Computed values

uncoated rutile-phase SnO₂(110), ordered monolayer of the carboxylic acid C9H18O2 (R-COOH → RCOO* + H*, R = octyl, H* on a surface anion), 2.33 molecules per nm², 1 per cell by BEEF-vdW on rev-vdW-DF2 geometries (remark: this kind of calculation missed its lab check; sensitive to the slab's thickness; such changes were mostly too negative) → change in work function on coating (the step in the vacuum level, with no band bending) -1.89 eV
amorphous 3:2:1 indium-gallium-zinc oxide, In atom (bonded to 6 O; 2.65 Å from the defect) at an O vacancy (charge +2; the missing O was bonded to 1 In, 1 Ga and 2 Zn; nearest metals Ga at 2.3 Å, Zn at 2.3 Å, Zn at 2.5 Å, In at 2.6 Å and Zn at 3.1 Å) by LAK on r2SCAN geometries (remark: such values missed their lab check, which had only other elements; a learned potential made the glass) → quadrupole coupling C_Q of ¹¹⁵In -209 MHz
beta-Ga2O3 [C2/m], Fe on Ga's site next to S on O's site, charge 0, spin 5/2, on the O site with 3 Ga at a mean 1.91 Å and the Ga site with 6 O at a mean 2.00 Å, about C1 symmetry, nucleus: O with 2 Ga at 1.84 Å and 1 Fe at 1.94 Å, 1.94 Å from the atom with the most spin by DFT-HSE06 → principal ¹⁷O hyperfine value (smallest in size) -12.9 MHz, principal ¹⁷O hyperfine value (middle in size) -16.1 MHz, principal ¹⁷O hyperfine value (largest in size) -19.6 MHz, core-polarization part of the isotropic ¹⁷O hyperfine coupling 2.98 MHz
stibnite antimony(III) sulfide, Cr_Sb defect, on the 4c site with 5 S neighbours at a mean 2.70 Å, with the pure elements as reservoirs by rev-vdW-DF2 with HSE06 band edges (remark: not checked against measurements) → formation energy with Fermi level in mid gap -0.42 eV, most stable charge with Fermi level in mid gap 0.00 e
saturated AlN(101̄0) with one Al–NH₂ bond per topmost Al and one N–H bond per topmost N, band of the bend of NH bonded to Al and Hf (mixed with the antisymmetric Hf-N stretch of NH2 bonded to Hf; the lower in wavenumber of 2 such; one mode per cell) at the reacting site after the step N-H* + N-Hf(NH2)3* → (N)2Hf(NH2)2* + NH3 (earlier: HfCl4 binds at N-H and loses Cl as HCl, then NH3 replaces the grafted group's Cl with NH2, releasing HCl (three times)), 0.9 nm² cell by DFT-PBEsol (remark: not checked against measurements; the product may have lower forms) → infrared intensity (per cell, field normal to the surface) 0.7 km/mol
cleavage of SiH₂Cl₂* into SiHCl₂* and H* on CsCl-structured RuSi(110) with Ru/Si termination and 7.2 preadsorbed Cl per nm², 0.97 nm² cell by harmonic transition-state theory on r2SCAN+rVV10//rev-vdW-DF2 (remark: the same calculation in rev-vdW-DF2 missed its lab check on clean surfaces' barriers; the layer rearranges into a higher form than its reference, and a lower one may exist; an adsorbed state may be short-lived; the surface itself rearranges) → log10 of the backward rate constant in s⁻¹ (300 °C, per site at unit coverages) 9.4
amorphous InGaO_x (In/Ga = 1/2), Ga atom (bonded to 6 O at 1.92 to 2.16 Å), defect-free, quenched sample 8 by LAK on r2SCAN geometries (remark: such values missed their lab check; a learned potential made the glass) → quadrupole coupling C_Q of ⁷¹Ga 16.4 MHz
bond cleavage in CH₃OH* yielding CH₂OH* and H* on the (101̄5) facet of Ru after preadsorption of 1.8 C5H4Et per nm², 1.69 nm² cell by harmonic transition-state theory on RPBE//rev-vdW-DF2 (remark: any barrier to entering the layer is left out) → log10 of the reaction probability per collision from the gas (300 °C, if the layer doesn't block it) -9.5
interstitial Ir in p-OSG (SiCOH), CH3/Si = 2/3, charge 0, mean over cells by DFT-r2SCAN (remark: not checked against measurements; the glass is a bond-switching model; a saddle is unconfirmed) → barrier to migrate 10 Å from its lowest site 2.04 eV
clean alpha-Al₂O₃ (0001), band of the rock of CH3 bonded to N (the 3rd highest in wavenumber of 4 such; one mode per cell) at the reacting site after the step SiMe2(NMe2)2 → SiMe2(NMe2)* + NMe2*, 1.4 nm² cell by r2SCAN+rVV10 (remark: such values missed their lab check in r2SCAN+rVV10; other bonds also changed, which the equation doesn't show; the product may have lower forms) → harmonic wavenumber 1195 cm-1, harmonic wavenumber with D in place of H 981 cm-1
perovskite CaTiO₃ with 1 La and 1 K co-substituted on the Ca site in 8 formula units, lowest arrangement found, stress-free, space group R3, pseudocubic axes a ≤ b ≤ c by DFT (LDA) (remark: not checked against measurements; the perovskite cell's tilts and polarity may come from its cation order; the cell is polar, so this may be a frozen ferroelectric's response; includes local shifts around the defects) → ionic polarization from formal charges 25.3 μC/cm²
N vacancy with added H and F near the interface of Si3N4 on the polar faces of GaN, 1.2 Å into the amorphous Si3N4 from interface 1, the Ga face, (0001), of GaN against Si3N4 by DFT-r2SCAN (remark: one site in one model; not checked against measurements) → binding energy (positive if bound) relative to a free H atom and a free F atom (charge +3 before and after) 9.30 eV, binding energy (positive if bound) relative to a free H atom and a free F atom (charge +1 before and after) 8.15 eV, binding energy (positive if bound) relative to a free H atom and a free F atom (charge 0 before and after) 6.44 eV, binding energy (positive if bound) relative to a free H atom and a free F atom (charge -1 before and after) 6.46 eV, binding energy (positive if bound) relative to a free H atom and a free F atom (Fermi level at the VBM of GaN) 9.30 eV, binding energy (positive if bound) relative to a free H atom and a free F atom (Fermi level at mid-gap of GaN) 8.15 eV
t-HfO₂:Nd (P42/nmc) with 6.25% Nd on the cation sublattice and 1.56% charge-compensating V_O on the O sublattice, clamped to the polar phase's (001) plane at 0% biaxial strain, in its own lowest orientation, one quasi-random Hf30Nd2O63 cell by DFT (LDA) (remark: the same calculation in r2SCAN+rVV10 missed its lab check; the tetragonal cell is distorted, and is tetragonal only on average) → energy relative to the polar Pca21 film 53.1 meV per formula unit
amorphous 3:1:2 indium-gallium-zinc oxide, In atom (bonded to 4 O; 3.80 Å from the defect) at an O vacancy with one H 2.1 Å away (charge -1; as H on metal; the missing O was bonded to 3 In; the metals nearest to the vacant site are In at 1.8 Å, In at 2.1 Å, In at 2.5 Å, In at 3.7 Å and In at 3.7 Å) by DFT-r2SCAN (remark: not checked against measurements; a learned potential made the glass; the structure isn't a minimum in HSE06; it may ionize in a larger cell; metals trap two of the electrons, and in HSE06 such forms are almost never as stable as charge +1; without the cell's charged background, about 0.2 eV higher per unit of positive charge; with the core hole its sign may differ) → initial-state In 1s binding-energy shift (relative to its element's mean in the defect-free film) 0.12 eV, initial-state In 1s binding-energy shift (relative to the same atom without the defect) 0.04 eV
bare Mo(110) surface, band of the rock of CH3 bonded to N (the 2nd highest in wavenumber of 4 such; one mode per cell) at the reacting site after the step SiMe3(NMe2) → SiMe3* + NMe2*, 1.1 nm² cell by DFT-PBEsol (remark: not checked against measurements; the product may have lower forms) → infrared intensity (per cell, field normal to the surface) 0.0 km/mol
amorphous GaZnO_x (Ga/Zn = 2/1), Ga atom (bonded to 5 O at 1.83 to 2.13 Å), defect-free, quenched sample 7 by LAK on r2SCAN geometries (remark: such values missed their lab check; a learned potential made the glass) → quadrupole coupling C_Q of ⁷¹Ga 25.4 MHz
the reaction H2* → 2 H* on Ir(211) precovered with 2.2 (MeCp) per nm², 1.82 nm² cell by r2SCAN+rVV10//rev-vdW-DF2 (remark: the same calculation in rev-vdW-DF2 missed its lab check on clean surfaces' barriers; the barrier may be too high, as the path starts above the reactants' lowest state; the saddle is mainly another motion than the bond's breaking; the clean surface's value is doubtful; the clean surface's cell may differ in width) → energy of the transition state less that on the clean surface, both relative to the gas 0.34 eV
gaseous In(O)H, name: hydridooxoindium by binary-encounter-Bethe (BEB) theory on Hartree-Fock orbitals with an ωB97M-V threshold (remark: this method missed its lab check) → peak total electron-impact ionization cross section 6.77 Å²
near-surface diffusion of B away from the bulk in Ni/Si-terminated NiSi(010), axes b < a < c, 1.7 B atoms/nm², from its most stable site 2.15 to 4.3 Å deep to that up to 2.15 Å deep by rev-vdW-DF2 (remark: not checked against measurements; the saddle leads to a state with a displaced host atom; not the effective barrier, as the route passes a lower minimum that would trap the atom) → energy of the saddle point relative to the starting site (without zero-point energy) 0.20 eV
amorphous 1:2:1 indium-gallium-zinc oxide, Ga atom (neighbours O at 1.97, 1.99, 2.00 and 2.00 Å; H at 1.57 Å; nearest metal Ga at 2.99 Å; 1.57 Å from the defect) at interstitial H (charge -1; as H on metal; nearest metals Ga at 1.6 Å, Ga at 2.7 Å, Ga at 2.9 Å, Zn at 3.2 Å and Zn at 3.4 Å) by DFT-r2SCAN (remark: such values missed their lab check; a learned potential made the glass; usually not the lowest form at this charge) → quadrupole coupling C_Q of ⁷¹Ga -34.1 MHz, field-gradient asymmetry η 0.62
amorphous InZnO_x (In/Zn = 1/2), O atom (bonded to 2 In and 1 Zn; to 2 In and 2 Zn without the defect; 2.70 Å from the defect) at an O vacancy holding two H (charge 0; as two H on metals; the missing O was bonded to 2 In and 1 Zn; nearest metals Zn at 1.8 Å, In at 1.9 Å, In at 2.4 Å, In at 3.1 Å and Zn at 3.6 Å) by DFT-r2SCAN (remark: not checked against measurements; a learned potential made the glass; with the core hole its sign may differ) → initial-state O 1s binding-energy shift (relative to its element's mean in the defect-free film) -0.19 eV, initial-state O 1s binding-energy shift (relative to the same atom without the defect) -0.29 eV
HfZrO₄ (hafnium zirconate) [Pc, No. 7], Ti_Hf-C_O pair, an ordered alloy, in its lowest form at each charge by DFT-r2SCAN (remark: not checked against measurements) → lowest principal value of the elastic dipole (positive if it expands the crystal) (charge +2, Fermi level at the valence band top) -5.0 eV, middle principal value of the elastic dipole (positive if it expands the crystal) (charge +2, Fermi level at the valence band top) 0.7 eV, highest principal value of the elastic dipole (positive if it expands the crystal) (charge +2, Fermi level at the valence band top) 5.2 eV
Nb single atom + V_S(top) + V_S(bottom), nearest pair, in free-standing 1T-HfS₂ monolayer, where it lands, in a periodic sheet of 46 atoms by HSE06+rVV10 on r2SCAN+rVV10 geometries (remark: the spin state depends on the k-mesh) → highest filled level relative to the vacuum (on the atom's side) -4.81 eV, lowest empty level relative to the vacuum (on the atom's side) -4.49 eV
S substituting for Sc at the coincidence interface of Al3Sc(111) with N-terminated wurtzite AlN(000-1), one solute atom per 1.16 nm², matched at 4:13 surface cells, rotated by 13.9°, AlN strained by 3.2% and 3.2% by DFT-r2SCAN (remark: this method missed its lab check; an idealized interface, with no sites tried inside the AlN; the conductor would break within itself first; the fracture surfaces are metastable; includes a transfer of charge that parted faces wouldn't have) → Rice-Wang change in the work of separation per solute atom (negative if embrittling) (solute on the AlN fracture surface) 0.55 eV, change in the work of separation per area (solute on the AlN fracture surface) 0.08 J/m²
amorphous 2:3:1 indium-gallium-zinc oxide, In atom (neighbours O at 2.09, 2.14, 2.15, 2.17 and 2.17 Å; nearest metal Zn at 3.09 Å; 6.31 Å from the defect) at an O vacancy holding one H (charge 0; as H on metal; the missing O was bonded to 1 In and 2 Ga; nearest metals Ga at 1.8 Å, Ga at 2.0 Å, In at 2.5 Å, In at 2.6 Å and Ga at 3.5 Å) by DFT-r2SCAN (remark: a learned potential made the glass; it may ionize in a larger cell; this form is never the stable one in HSE06) → net s spin on the atom (in its PAW sphere) 0.007 electrons, net p spin on the atom (in its PAW sphere) 0.001 electrons, net d spin on the atom (in its PAW sphere) 0.000 electrons
F at the coincidence interface of Ir(111) with N-terminated wurtzite AlN(000-1), one solute atom per 0.77 nm², matched at 4:3 surface cells, rotated by 30°, AlN strained by 1% and 1% by RPBE (remark: the same calculation in r2SCAN missed its lab check; an idealized interface, with no sites tried inside the AlN; a lower, rearranged form isn't counted; a lower, rearranged form on a fracture surface isn't counted; the fracture surfaces are metastable; includes a transfer of charge that parted faces wouldn't have) → Rice-Wang change in the work of separation per solute atom (negative if embrittling) (solute on the AlN fracture surface) -1.28 eV
SiH₃Cl on the Si-terminated IrSi(011) surface (axes b < a < c) with a precoverage of 5.1 F per nm², 1.57 nm² cell by RPBE//rev-vdW-DF2 (remark: the same calculation in rev-vdW-DF2 missed its lab check on clean surfaces; it may split as it lands) → adsorption energy (negative if bound) 0.15 eV
second transition state in the aqueous cleavage of the Ge-O bond of Ge(OH)3-OSiH3 (a cluster model of SiGe's oxide) by H3PO4, 2 further explicit waters, etchant at 1 mol/L, associative path; at this point: H transfer by B3LYP-D4/C-PCM → Ge-O distance (bond to the leaving group) 1.954 Å, magnitude of the imaginary frequency 441 cm-1
the product complex of the gas-phase ligand exchange SiF2(CH2CH3)2 + Zn(C2H5)2 → SiF(CH2CH3)3 + Zn(C2H5)F, singlet by PW6B95-D3(BJ)//ωB97X-D3(BJ) (remark: not checked against measurements) → enthalpy at 298 K relative to the separated reactants 1.4 kJ/mol
the gas-phase abstraction WBr5 + GeH3 → WBr4 + GeH3Br by ωB97M-V//ωB97X-D3(BJ) (remark: this method missed its lab check on transition metals' reaction enthalpies; strong spin-orbit coupling is left out) → reaction enthalpy at 298 K -182.5 kJ/mol, Gibbs energy of reaction at 100 °C and 1 bar -181.0 kJ/mol, Gibbs energy of reaction at 200 °C and 1 bar -180.1 kJ/mol, Gibbs energy of reaction at 300 °C and 1 bar -179.1 kJ/mol, Gibbs energy of reaction at 400 °C and 1 bar -178.0 kJ/mol
the aqueous conversion of [La(C2O4)2(H2O)4]⁻ (dodecahedral, singlet, ligand bound by 4 carboxyl O) to [La(C2O4)2(H2O)5]⁻ (square antiprismatic, singlet, ligand bound by 3 carboxyl O), balanced by liquid water; ligand, in any protonation state: oxalate by PBE0-D3(BJ)/SMD//B3LYP-D4 with no outer waters (remark: not checked against measurements) → standard Gibbs energy change at 25 °C 15.4 kJ/mol
clean GaAs(001)-c(4×4)α surface, reaction Sb(CH3)3(g) → Sb(CH3)2* + CH3* (dissociative adsorption; Sb(CH3)2 goes to the Ga atom and CH3 to the As atom) at the two atoms of one dimer (bare Ga and bare As), the dimer is the middle one of its block, 1.28 nm² cell by transition-state theory on rev-vdW-DF2//r2SCAN+rVV10 (remark: r2SCAN+rVV10 missed its lab check on barriers; a lower path may exist) → log10 of the rate of crossing the barrier in s⁻¹ (from the gas at 1 Torr, per free site, 400 °C) -5.6, log10 of the rate of crossing the barrier in s⁻¹ (from the gas at 1 Torr, per free site, 550 °C) -3.8, log10 of the rate of crossing the barrier in s⁻¹ (from the gas at 1 Torr, per free site, 700 °C) -2.6, log10 of the rate constant of crossing the barrier in s⁻¹ (from the adsorbed state, 400 °C) -0.2, log10 of the rate constant of crossing the barrier in s⁻¹ (from the adsorbed state, 550 °C) 2.7, log10 of the rate constant of crossing the barrier in s⁻¹ (from the adsorbed state, 700 °C) 4.7